Simulation summary

compound & system & functional & total energy per atom referenced to zero strain [meV atom⁻¹] & average in-plane normal stress (+ tensile, − compressive) [GPa] \\
\hline
tellurium-I & (0001)-plane biaxial strain: +1% & PBEsol+D3(BJ) & 0.916 & 0.526 \\